Simulation summary

| crystal | symmetry | case | method | remark | result |
|---|---|---|---|---|---|
| W2TiMoTe8 | Pmm2 | neutral Te interstitial, 24-atom cell | rVV10 | - | DOS within ~0.4 eV of E$_F$ 0.311 states/eV per atom |
| titanium vanadium germanide (TiVGe) | I4/mmm, #139 | (001) face, 6.9 Å film | r²SCAN | - | avg. NN distance r$_{NN}$ 2.546 Å; slab thickness between the outermost nuclei 4.321 Å; closest atom–atom distance 2.541 Å |
| nickel aluminum carbide (Ni$_9$Al$_3$C) | P4/mmm, #123 | - | r²SCAN | - | a-axis length 3.671 Å; lattice constant c 10.39 Å |
| L12 Pt3Ag | Pm-3m | - | PBEsol | doubtful | average Fermi velocity 4.042 10⁵ m/s |
| Cu3AsS4 | I-42m | Bi substituting for S, 1 in 16 | mBEEF | - | DOS within ~0.4 eV of E$_F$ 0.284 states/eV per atom |
| Cd$_2$Zn$_2$Se$_3$Te(11$\bar{2}$0) surface | R3m, #160 | 10.5 Å film | HISS+SOC | - | calculated direct band gap 2.258 eV |
| L12 ZrAl3 | Pm-3m | neutral Zr vacancy, 32-atom cell | N12 | - | DOS within ~0.4 eV of E$_F$ 0.339 states/eV per atom |
| Y$_4$Ge$_2$N(001) surface | I4/mmm, #139 | 15.1 Å film | PBEsol | - | surface energy γ 0.9 J/m² |
| Ca2Rh3Zn | R-3m | neutral Zn vacancy, 24-atom cell, from the pure elements | HSE06 | doubtful: it includes the strain energy of another functional's geometry | ΔE$_f$ 2.4 eV |
| Cs$_2$NiP$_2$S$_6$ | P2$_1$/c, #14 | Ba$_{Cs}$ center, 1 in 8 | LDA | - | total spin moment per cell 7 μB; highest spin moment of any atom 1.147 μB |
| palladium copper germanide (Pd$_6$Cu$_5$Ge) | Cmmm, #65 | (010) face, 6.3 Å film | HSE06 | - | work function φ 4.7 eV |
| Ba-Mg-Pt-Au compound BaMg$_2$PtAu | I4mm, #107 | (100) face, 6.6 Å film | r²SCAN | - | surface energy γ 0.8 J/m² |
| Ag-Zn-Ga compound Ag$_6$ZnGa | P4/mmm, #123 | Ge$_{Ga}$ center, 1 in 4 | HSE12 | - | DOS within ~0.4 eV of E$_F$ 0.250 states/eV per atom |
| La-Rh-Sn compound LaRh$_4$Sn$_6$ | I$\bar{4}$2m, #121 | (001) face, 4.8 Å film | r²SCAN | - | DOS within ~0.2 eV of E$_F$ 0.435 states/eV per atom |
| La2Rh4ZnGe3 | C222 | Sn substituting for Ge (4-fold site), 1 in 9 | rev-vdW-DF2 | doubtful: it includes the strain energy of another functional's geometry | substitution energy 0.5 eV |
| scandium palladium telluride (Sc$_2$Pd$_9$Te) | P4/mmm, #123 | Pt$_{Pd}$ center (site 4 of 4), 2.78% Pt | r²SCAN | - | DOS within ~0.4 eV of E$_F$ 0.597 states/eV per atom |
| Cu-Au-In compound Cu$_3$AuIn$_8$ | P422, #89 | - | PET-MAD-S 1.6 (machine-learned potential) | - | bulk modulus B$_0$ 64 GPa |
| Ti$_6$TeSe | Pm$\bar{3}$, #200 | - | PET-OMat-S (machine-learned potential) | - | formation enthalpy -0.4 eV/atom |
| magnesium hafnium nitride (MgHfN$_2$) | P3m1, #156 | - | HSE06 | - | a-axis length 3.249 Å; lattice constant c 5.429 Å; volumetric mass density 7.720 g/cm3; avg. NN distance r$_{NN}$ 2.074 Å; mean Mg–neighbor distance (4 nearest neighbors) 2.119 Å |
| Hf-Zr-Pd compound HfZr$_2$Pd | P4/mmm, #123 | neutral Hf$_{i}$ center, 32-atom cell, from the pure elements | r²SCAN | - | ΔE$_f$ 3.9 eV |
| Co-Ni compound Co$_5$Ni | P$\bar{6}$2m, #189 | - | PET-OMat-S (machine-learned potential) | - | c$_{44}$ 81.89 GPa; Poisson's ratio from the Hill-averaged bulk and shear moduli 0.243; longitudinal wave velocity of the polycrystalline aggregate 5.559 km s⁻¹; shear sound speed (polycrystalline) 3.238 km s⁻¹; Debye temperature Θ$_D$ from the average sound velocity 484.2 K |
| Mn-Co compound Mn$_5$Co$_2$ | C2/c, #15 | - | MACE-MPA-0 (machine-learned potential) | - | bulk modulus B$_0$ 191 GPa |
| Ti2NbNi3Cu3Al3 | Imm2 | - | PBEsol | - | DOS within ~0.4 eV of E$_F$ 0.389 states/eV per atom; modulus of rigidity (Hill average) 65.14 GPa; polycrystalline Young's modulus (Hill) 173.5 GPa; ω$_{max}$(Γ) of the simulation cell 332.6 1/cm; enthalpy of mixing ΔH$_{mix}$ from the F$\bar{4}$3m end members TiNiCuAl and NbNiCuAl -15.31 meV per atom; Poisson's ratio from the Hill-averaged bulk and shear moduli 0.332 |
| Hg4SiSe6 | Cc | Bi substituting for Si, 1 in 4 | r²SCAN | doubtful: a missing or small moment may come from starting with too little spin, or none | calculated energy of the lowest unoccupied state relative to the highest occupied state 0.000 eV |
| Mg-Ru-Sn compound MgRu$_2$Sn$_2$ | P4/mbm, #127 | (100) face, 11.2 Å film | optB88-vdW | doubtful: it includes the strain energy of another functional's geometry | surface energy γ 1.7 J/m² |
| Ca3AgGa3Sn2 | P-62m | (10-10) surface, 6.3 Å film | MACE-MPA-0 (machine-learned potential) | - | surface energy γ 0.7 J/m² |
| Nb3Ir | Pm-3n | W substituting for Ir, 1 in 8 | vdW-DF3-opt2 | - | DOS within ~0.4 eV of E$_F$ 0.788 states/eV per atom |
| Ag-In-Sn compound Ag$_{14}$InSn | P4/mmm, #123 | neutral O$_{i}$ center, 32-atom cell | PBEsol | - | DOS within ~0.4 eV of E$_F$ 0.268 states/eV per atom |
| niobium gallium carbide (Nb$_2$GaC) | R$\bar{3}$m, #166 | In$_{Ga}$ center, 1 in 7 | PBEsol | - | substitution energy 0.4 eV |
| Ca2ScMoO6 | C2/m | N substituting for O (4-fold site), 8.33% N | PBEsol | - | DOS within ~0.4 eV of E$_F$ 0.255 states/eV per atom; spin polarisation of the electronic states near the Fermi level 34.37 %; total spin moment per cell 0.849 μB; highest spin moment of any atom 0.408 μB |
| scandium titanium copper oxide (Sc$_{11}$Ti$_2$Cu$_{13}$O$_{26}$) | P$\bar{1}$, #2 | close pair | r²SCAN | - | total spin moment per cell 2 μB; highest spin moment of any atom 0.730 μB |
| silver arsenide (Ag$_8$As) | I4/mmm, #139 | (100) face, 8.7 Å film | LDA | - | DOS within ~0.2 eV of E$_F$ 0.359 states/eV per atom |